r2SCAN ΔSCF on r2SCAN+rVV10 geometries predicts that an O atom (in C5H15N2O3Sn; bonded to O and Sn) of the adsorbed product of the step O-SnMe(NMe2)2* + O3 → O-Sn(NMe2)2(OOOMe)* (earlier: SnMe(NMe2)3 binds at O-H and loses NMe2 as HNMe2) on α-cristobalite SiO2(101) slab with single (Q3) silanols at a coverage of 4.9 nm⁻² (coverage 0.61 per nm²) (remark: its lab check passed, but had no case like this; the product may have lower forms; less sure, as electrons probably drifted into a level that the hole pulls down) has a core-level O 1s binding energy (from the vacuum level of the adsorbate-free surface, calibrated to one measured line) of 538.24 eV, a core-level O 1s binding-energy shift (relative to the substrate's own line) of 0.26 eV and a final-state (screening) part of the O 1s shift (relative to the substrate's own line) of -1.05 eV. HSE06 ΔSCF on r2SCAN+rVV10 geometries predicts that a surface O atom (bonded to H and 2 Hf; donating an H bond to O; 0.4 Å below the adsorbate-free surface's top heavy atom) beside reacted hexafluorobutadiene (split into C4F5 (on O) and F (on Hf)) on aminated (001) surface of monoclinic HfO2 with 3.8 bridging NH2 and 3.8 bridging OH groups per nm² (coverage 0.95 per nm²) (remark: its lab check passed, but had no case like this; the surface is metastable, as it has a lower form; other products may be lower) has a core-level O 1s binding energy (from the vacuum level of the adsorbate-free surface, calibrated to one measured line) of 536.01 eV and a core-level O 1s binding-energy shift (relative to the substrate's own line) of 1.32 eV. r2SCAN ΔSCF on r2SCAN+rVV10 geometries gives a surface O atom (bonded to 2 Zr, and to Al of the adsorbate; level with the adsorbate-free surface's top heavy atom) beside intact adsorbed AlCl3 on clean (-111)-oriented monoclinic ZrO2 surface (coverage 0.75 per nm²) (remark: its lab check passed, but had no case like this; at best metastable, as a reacted form is lower) a core-level O 1s binding energy (from the vacuum level of the adsorbate-free surface, calibrated to one measured line) of 535.30 eV, a core-level O 1s binding-energy shift (relative to the substrate's own line) of 0.16 eV, an initial-state part of the O 1s shift (relative to the substrate's own line) of -0.40 eV and a final-state (screening) part of the O 1s shift (relative to the substrate's own line) of 0.56 eV. HSE06 ΔSCF on r2SCAN+rVV10 geometries gives an O atom (bonded to H and C, and to La of the surface) of intact adsorbed acetic acid on clean (0001) surface of hexagonal La2O3 (coverage 0.83 per nm²) (remark: its lab check passed, but had no case like this; at best metastable, as a reacted form is lower; a little less sure, as it converged slowly) a core-level O 1s binding energy (from the vacuum level of the adsorbate-free surface, calibrated to one measured line) of 536.99 eV.